zinc blende SiGe [#216], under +3.38% shear between [110] and [001] | Tersoff (force field) | total energy per atom referenced to zero strain: 5.275 meV per atom | stress in shear: 2.346 GPa
24R-silicon carbide, (0001) in-plane biaxial strain of -0.5% | Vashishta (force field) | total energy per atom referenced to zero strain: 0.739 meV per atom | average in-plane normal stress (+ tensile, − compressive): -2.325 GPa
Ga3AsSb2 [#156], (0001) in-plane biaxial strain of +2% | r2SCAN | total energy per atom referenced to zero strain: 8.266 meV per atom | average in-plane normal stress (+ tensile, − compressive): 2.442 GPa
V2H (divanadium hydride) [#141], (001) in-plane biaxial strain of -1% | MACE-MPA-0 (machine-learned potential) | total energy per atom referenced to zero strain: 1.667 meV per atom | average in-plane normal stress (+ tensile, − compressive): -2.759 GPa
SnSi3 [#42], (010) in-plane biaxial strain of +1.5% | PBE | total energy per atom referenced to zero strain: 4.356 meV per atom | average in-plane normal stress (+ tensile, − compressive): 1.806 GPa
MoW3S3Se5 [#8], (100) in-plane biaxial strain of -1.6% | GFN1-xTB (tight binding) | total energy per atom referenced to zero strain: 6.026 meV per atom | average in-plane normal stress (+ tensile, − compressive): -3.403 GPa
HfSeTe [#10], +1.2% strain applied along the [100] axis | vdW-DF-cx | total energy per atom referenced to zero strain: 0.624 meV per atom | σ (uniaxial, tension positive): 0.496 GPa
GaInO3 [#8], +2% strain along the [010] axis, no transverse cell relaxation | PET-MAD-S 1.6 (machine-learned potential) | total energy per atom referenced to zero strain: 3.883 meV per atom | σ (uniaxial, tension positive): 5.103 GPa
SbSeI (antimony selenoiodide) [#62], +1% strain along the [100] axis, no transverse cell relaxation | PBEsol+D3(BJ) (remark: doubtful: it includes the strain energy of another functional's geometry) | total energy per atom referenced to zero strain: 4.009 meV per atom
cubic aluminium fluoride, +1.5% (111) biaxial strain, out-of-plane dimension fixed | MACE-MPA-0 (machine-learned potential) | total energy per atom referenced to zero strain: 4.514 meV per atom | average in-plane normal stress (+ tensile, − compressive): 3.881 GPa
In2PSb [R3m], +4.5% shear strain between [1-100] and [11-20] | PET-MAD-S 1.6+D3(BJ) (machine-learned potential) | total energy per atom referenced to zero strain: 4.919 meV per atom | stress in shear: 1.177 GPa
Zn2MgO3 [#44], +2% strain applied along the [010] axis | rigid-ion Morse (force field) | total energy per atom referenced to zero strain: 1.271 meV per atom | σ (uniaxial, tension positive): 1.652 GPa